DFT-r2SCAN run on Ga3Al4P4As3 (space group R3m, No. 160), Te-on-P substitution (site 2 of 4), substitution level 1/12 finished: substitutional energy = 1.57 eV
DFT-PBEsol run on Sn3Ge3Si8 (space group R3m), H substituting for Ge (site 3 of 3), 1 in 9 (remark: doubtful: it relaxed to a cell whose proportions differ from the given one's by over 8%) finished: substitutional energy = 1.49 eV
DFT-HSE06 run on Cu2CdGeTe4 (space group I-42m, No. 121), Ti-on-Cu substitution, substitution level 1/8 (remark: doubtful: the run may have ended in a false, metastable or unconverged electronic or spin state) finished: substitutional energy = 0.03 eV
PET-OMAD-S (machine-learned potential) run on Al6N2P3As (space group Cm), Pb substituting for Al (site 6 of 6), 1 in 18 finished: substitutional energy = 3.00 eV
PET-OMat-S (machine-learned potential) run on Mg3RhPd2Ga3 (space group P-62m), Cu substituting for Mg, 1 in 9 finished: substitutional energy = 0.84 eV
PET-OMat-S (machine-learned potential) run on SnSb2Te4 (space group R-3m), Pd substituting for Sb, 1 in 8 (remark: doubtful: it includes the strain energy of another functional's geometry) finished: substitutional energy = 0.29 eV
r²SCAN+D3(BJ)-ATM run on KNbO3 (space group P4mm), Se substituting for O (next to 2 Nb), 1 in 24 finished: substitutional energy = 5.52 eV
DFT (LDA) run on Sn3Pt2S10 (space group C2/m, No. 12), Br-on-S substitution (site 1 of 5), substitution level 1/30 (remark: doubtful: it includes the strain energy of another functional's geometry) finished: substitutional energy = 0.13 eV
DFT-HSE06 run on platinous sulfide (space group P42/mmc, No. 131), Zr-on-Pt substitution, substitution level 1/16 (remark: doubtful: it includes the strain energy of another functional's geometry) finished: substitutional energy = -0.11 eV
PET-OMAD-S (machine-learned potential) run on ordered Sn0.5Ge0.0625Si0.4375 (space group P-4, No. 81), As-on-Sn substitution (site 2 of 4), substitution level 1/16 finished: substitutional energy = 0.26 eV
DFT (LDA) run on Cr3Si-type trimolybdenum silicide, Ga-on-Mo substitution, substitution level 1/24 (remark: doubtful: it includes the strain energy of another functional's geometry) finished: substitutional energy = 1.58 eV
DFT (LDA) run on cobalt phosphoselenide (space group Pca21, No. 29), Si-on-P substitution, substitution level 1/8 (remark: doubtful: it includes the strain energy of another functional's geometry) finished: substitutional energy = 1.15 eV
PET-OMat-S (machine-learned potential) run on SrMnSb2 (space group P4/nmm, No. 129), Cd-on-Sb substitution (8-fold site), substitution level 1/16 (remark: not the ground state) finished: substitutional energy = 0.53 eV
SevenNet-0 (machine-learned potential) run on Mg2YPd5 (space group I4/mmm, No. 139), Zn-on-Mg substitution, substitution level 1/8 finished: substitutional energy = 0.31 eV
r²SCAN+D3(BJ)-ATM run on SrRuSi3 (space group I4mm, No. 107), As-on-Si substitution (4-fold site), substitution level 1/27 finished: substitutional energy = -0.26 eV
PET-OMat-S (machine-learned potential) run on Sc6IrTe2 (space group P31m, No. 157), P-on-Te substitution, substitution level 1/12 finished: substitutional energy = -0.38 eV
DFT-PBEsol run on Mg9InSn2 (space group P4/mmm, No. 123), Pb-on-In substitution, substitution level 1/4 finished: substitutional energy = 0.06 eV
AM05 run on ZrNb2VN4 (space group Pmm2, No. 25), Ti-on-Nb substitution (site 1 of 2), substitution level 1/8 (remark: doubtful: it includes the strain energy of another functional's geometry) finished: substitutional energy = -1.02 eV
DFT-PBEsol run on Mg2Rh5GaB2 (space group P4/mbm), Zn substituting for Ga, 1 in 4 finished: substitutional energy = 0.79 eV
r²SCAN+rVV10+SOC run on TaNb2AlB8 (space group P6/mmm, No. 191), W-on-Ta substitution, substitution level 1/4 finished: substitutional energy = 1.89 eV
DFT-PBEsol run on MgZr2Ir3 (space group P4/mmm), Pt substituting for Ir (next to 6 Ir, 4 Mg and 4 Zr), 1 in 12 finished: substitutional energy = -0.36 eV
DFT-HSE06 run on V7Ni (space group Im-3m), Cu substituting for Ni, 1 in 4 finished: substitutional energy = 0.97 eV
DFT-PBEsol run on tungsten dinitride (space group Fd-3m, No. 227), Ta-on-W substitution, substitution level 1/8 finished: substitutional energy = -0.05 eV
DFT-HSE06 run on Sc3Ge2 (space group R-3, No. 148), Ti-on-Sc substitution (13-fold site), substitution level 1/18 finished: substitutional energy = 0.74 eV